First-principles data

Within HSE06, neutral Zn_Ni in GaZnNi (space group P42/mmc) (24-atom host supercell, chemical potentials taken from the elemental phases) (remark: doubtful: it includes the strain energy of another functional's geometry) is found to have an E_form of 1.50 eV.
Within PET-OMat-S (machine-learned potential), Ni3Ru3CuMo (space group Pmm2) is found to have an average volume per atom of 12.8 A^3/atom.
Within r²SCAN+SOC, neutral Zn_Y (next to 4 Cu, 3 Ga and 1 Zn) in GaZnCu2Y4 (space group R-3m) (32 atoms/cell) is found to have an electronic density of states near the Fermi level (within about 0.4 eV) of 0.653 states/eV per atom.
Within PBEsol, a (10-10) film of SnIn2Rh2 (slab thickness of about 8 Å, indexed in the ordered cell, In atoms nearest the surface replaced with Pb) is found to have an average nearest-neighbour interatomic distance of 2.658 Å, an out-of-plane distance between the outermost atoms of 6.668 Å and a minimum distance d_min from a substitution site to any atom in the rest of the slab of 2.692 Å.
an InAuMgCa(110) slab (space group C2/m) (d_slab = 8.2 Å) was studied in PBEsol, where its electronic density of states near the Fermi level (within about 0.2 eV) equals 0.694 states/eV per atom.
Within mBEEF, neutral V_Pb (site 3 of 3) in HgPb5Te6 (space group C2/m) (36-atom host supercell, chemical potentials taken from the elemental phases) (remark: doubtful: it includes the strain energy of another functional's geometry) is found to have an E_form of 1.50 eV.
Br_F in elpasolite-type FeLiK2F6 (1-in-24 replacement) was studied in HSE06, where its average distance from the dopant site to its 2 nearest neighbors equals 2.529 Å and its lattice volume change on a per-atom basis equals 8.389 %.
Br_Te (site 2 of 2) in WNbSe3Te (space group P3m1) (1-in-6 replacement) was studied in PET-OMat-S (machine-learned potential) (remark: doubtful: it includes the strain energy of another functional's geometry), where its substitution energy E_sub equals 0.34 eV.
an InNaSi2O6 pyroxene(001) slab (d_slab = 10.3 Å) was studied in r²SCAN+D3(BJ)+SOC, where its electron affinity equals 4.10 eV.
Within r²SCAN+SOC, a ZnCo2Ge(110) slab (space group P4/mmm) (d_slab = 4.0 Å) is found to have a surface formation energy of 1.26 J m⁻².
Y_Sr in ordered Ba0.5Sr0.25Ca0.25 (space group P4/mmm) (1-in-8 replacement) was studied in rMS-RPBEl, where its electronic density of states near the Fermi level (within about 0.4 eV) equals 1.527 states/eV per atom.
Neutral V_In in InRhLa (space group P31m) (27-atom host supercell, chemical potentials taken from the elemental phases) was studied in r2SCAN, where its E_form equals 1.89 eV.
Within r2SCAN, Hf2RuGe2 (space group P4/mbm) is found to have a formation energy per atom of -0.73 eV per atom.
Se_As in Ga5In2As2Sb5 (space group Imm2) (1-in-4 replacement) was studied in AM05 (remark: doubtful: it includes the strain energy of another functional's geometry), where its substitution energy E_sub equals -0.10 eV.
Neutral Pd_Ni in Ni3PdGeSi3 (space group R3) (32 atoms/cell) was studied in rVV10 (remark: doubtful: the average over energy may be far from the value at the Fermi level itself, and can even change the other way), where its electronic density of states near the Fermi level (within about 0.4 eV) equals 0.399 states/eV per atom.
Within MS-PBEl, a (001) film of Sc2Ti2CBi2 (about 15 Å thick (on the ordered crystal's own axes)) is found to have a work function φ of 2.95 eV.